DFT results

| compound | symmetry | functional | remark | ΔE_f [eV per atom] |
|---|---|---|---|---|
| KVBr6 | C2/m | DFT-PBEsol | - | -1.05 |
| VTa2C2Si | No. 107 | DFT-PBEsol | - | -0.29 |
| Nb3SeO8 | C2/m | rVV10 | - | -1.96 |
| ordered La2Ti2Si0.5Ge0.5O9 | No. 8 | DFT-r2SCAN | - | -3.39 |
| TaRuVO6 | No. 102 | DFT-HSE06 | doubtful: it includes the strain energy of another functional's geometry | -2.27 |
| TlBiSTe | R3m | PET-OMAD-S (machine-learned potential) | - | -0.34 |
| Mo2TaHfC4 | No. 65 | r2SCAN+SOC | - | -0.42 |
| CsMg2Zn2As3 | Pmmm | PBEsol+D3(BJ) | - | -0.48 |
| Ru3HgSiGe | I4/mmm | rev-vdW-DF2 | doubtful: it includes the strain energy of another functional's geometry | -0.04 |
| AlIn5P2As4 | No. 146 | MACE-MPA-0 (machine-learned potential) | - | -0.29 |
| InLi2RbBr4Cl2 | No. 2 | DFT-PBEsol | - | -1.53 |
| Ag5YAs | No. 123 | DFT-PBEsol | - | 0.01 |